Relaxed structures from a DFT study of these cases:
- solid Ti(C5H4tBu)(C5H7N2)Cl2 (C5H7N2 has SMILES Cc1cc(C)[n-]n1); molecular crystal
- gaseous Ti(C5H4tBu)(C5H7N2)Cl2 (C5H7N2 has SMILES Cc1cc(C)[n-]n1)

They can include metastable forms, forms that only their symmetry keeps from distorting, and reference structures, such as a clean host or a free molecule. Many lattices were held, and may come from another functional.

The crystal (TiC14H20N2Cl2), relaxed in rev-vdW-DF2 with the lattice free:
{"group": "P-1", "cell": {"a": 6.633, "b": 9.986, "c": 11.923, "alpha": 89.07, "beta": 83.7, "gamma": 79.28}, "sites": [["C", "2i", 0.0923, 0.0792, 0.6428], ["C", "2i", 0.1086, 0.2661, 0.4476], ["C", "2i", 0.1279, 0.9994, 0.7407], ["C", "2i", 0.2246, 0.4864, 0.8914], ["C", "2i", 0.2337, 0.3227, 0.0244], ["C", "2i", 0.2399, 0.1674, 0.6273], ["C", "2i", 0.2534, 0.608, 0.8216], ["C", "2i", 0.2713, 0.2338, 0.1243], ["C", "2i", 0.2758, 0.2601, 0.5278], ["C", "2i", 0.2801, 0.4525, 0.0002], ["C", "2i", 0.2829, 0.4051, 0.5668], ["C", "2i", 0.2943, 0.0396, 0.7886], ["C", "2i", 0.3628, 0.1428, 0.7189], ["C", "2i", 0.4875, 0.1992, 0.4633], ["Cl", "2i", 0.2164, 0.6308, 0.2905], ["Cl", "2i", 0.2219, 0.8605, 0.079], ["H", "2i", 0.03, 0.9241, 0.4104], ["H", "2i", 0.039, 0.9242, 0.7752], ["H", "2i", 0.0468, 0.6979, 0.5089], ["H", "2i", 0.1132, 0.1655, 0.4094], ["H", "2i", 0.1325, 0.4539, 0.6096], ["H", "2i", 0.1357, 0.3382, 0.379], ["H", "2i", 0.1531, 0.6215, 0.7532], ["H", "2i", 0.1854, 0.2822, 0.202], ["H", "2i", 0.2204, 0.7005, 0.8746], ["H", "2i", 0.2267, 0.1347, 0.1124], ["H", "2i", 0.3207, 0.4673, 0.493], ["H", "2i", 0.3421, 0.5158, 0.056], ["H", "2i", 0.3532, 0.0028, 0.8673], ["H", "2i", 0.3871, 0.8044, 0.4825], ["H", "2i", 0.4013, 0.4039, 0.6249], ["H", "2i", 0.4146, 0.5959, 0.7825], ["H", "2i", 0.4362, 0.2152, 0.1369], ["H", "2i", 0.4807, 0.7367, 0.6104], ["H", "2i", 0.4856, 0.1966, 0.7353], ["H", "2i", 0.4899, 0.0953, 0.4328], ["N", "2i", 0.1417, 0.3838, 0.8551], ["N", "2i", 0.1472, 0.2848, 0.9364], ["Ti", "2i", 0.0232, 0.2261, 0.804]]}

A free molecule (14 C, 2 Cl, 20 H, 2 N and 1 Ti atoms), relaxed in rev-vdW-DF2:
39
pbc="F F F"
H 3.066 0.391 3.469
H 2.865 -2.11 0.434
H 1.737 -2.449 1.764
H 3.433 -2.057 2.125
H 1.257 3.21 3.537
H 1.778 3.925 1.988
H 2.987 3.377 3.179
H 0.431 -2.126 -0.789
H -0.793 -3.38 -0.441
H -0.569 -2.02 0.686
H -2.392 -1.435 -3.218
H -1.741 -3.013 -2.723
H -0.624 -1.676 -3.102
H -3.814 -1.267 -1.116
H -3.091 -1.601 0.479
H -3.244 -2.912 -0.722
H -1.443 3.216 -1.946
H -1.27 2.867 0.726
H -1.497 0.79 -3.097
H -1.257 0.224 1.217
Cl 1.518 -0.084 -2.54
Cl 1.454 3.232 -1.728
C 2.531 0.572 2.539
C 2.26 -0.369 1.531
C 2.012 1.803 2.091
N 1.62 0.278 0.539
N 1.474 1.589 0.881
C 2.592 -1.823 1.459
C 2.008 3.15 2.733
C -0.573 -2.302 -0.379
C -1.591 -1.925 -2.642
C -3.031 -1.839 -0.594
C -1.632 -1.51 -1.165
C -1.455 2.265 -1.423
C -1.365 2.081 -0.02
C -1.481 0.983 -2.027
C -1.352 0.683 0.235
C -1.442 -0.012 -1.003
Ti 0.631 1.27 -0.94

A free molecule (14 C, 2 Cl, 20 H, 2 N and 1 Ti atoms), relaxed in rev-vdW-DF2:
39
pbc="F F F"
H -3.289 -0.199 -2.607
H -2.277 3.424 -1.256
H -3.381 2.403 -0.302
H -3.664 2.62 -2.041
H -1.07 -2.794 -1.984
H 0.189 -2.114 -3.043
H -1.498 -2.235 -3.615
H 0.551 -3.239 0.93
H 2.114 -2.406 0.802
H 0.834 -2.061 -0.384
H -1.481 -0.364 2.157
H -1.485 -2.081 1.711
H -1.37 -0.839 0.44
H 1.931 -1.569 3.182
H 0.391 -2.458 3.344
H 0.465 -0.717 3.734
H 1.358 3.523 1.149
H 3.686 2.253 0.637
H -0.527 1.659 1.571
H 3.237 -0.388 0.778
Cl 1.574 3.315 -1.821
Cl 2.846 0.139 -2.082
C -2.327 0.097 -2.195
C -2.019 1.324 -1.575
C -1.139 -0.653 -2.216
N -0.717 1.292 -1.254
N -0.182 0.099 -1.637
C -2.88 2.506 -1.279
C -0.864 -2.021 -2.743
C 1.028 -2.279 0.676
C -1.052 -1.1 1.459
C 0.84 -1.495 3.051
C 0.478 -1.167 1.584
C 1.519 2.449 1.17
C 2.744 1.782 0.906
C 0.526 1.462 1.386
C 2.499 0.386 0.969
C 1.123 0.17 1.268
Ti 1.287 1.28 -0.872

A free molecule (14 C, 2 Cl, 20 H, 2 N and 1 Ti atoms), relaxed in rev-vdW-DF2:
39
pbc="F F F"
H -1.069 3.494 -2.08
H 2.846 2.682 -1.684
H 1.963 3.681 -0.502
H 1.816 4.03 -2.236
H -3.265 0.976 -1.113
H -2.786 -0.09 -2.456
H -3.166 1.628 -2.763
H -2.858 -0.949 1.613
H -1.976 -2.401 1.094
H -2.031 -0.978 0.029
H 0.085 1.22 2.347
H -1.685 1.104 2.327
H -0.792 1.235 0.792
H -0.589 -2.376 3.214
H -1.517 -0.955 3.766
H 0.267 -0.896 3.719
H 3.782 -1.12 0.099
H 2.589 -3.497 -0.365
H 1.959 0.527 1.179
H 0.043 -3.32 0.462
Cl 2.853 -1.064 -2.737
Cl -0.193 -2.601 -2.373
C -0.615 2.53 -1.865
C 0.747 2.281 -1.598
C -1.262 1.283 -1.843
N 0.886 0.957 -1.431
N -0.326 0.35 -1.576
C 1.905 3.218 -1.5
C -2.695 0.93 -2.056
C -1.962 -1.3 1.077
C -0.77 0.794 1.799
C -0.628 -1.276 3.201
C -0.699 -0.74 1.752
C 2.762 -1.384 0.36
C 2.136 -2.636 0.121
C 1.794 -0.516 0.924
C 0.787 -2.534 0.547
C 0.558 -1.22 1.05
Ti 1.106 -1.066 -1.297
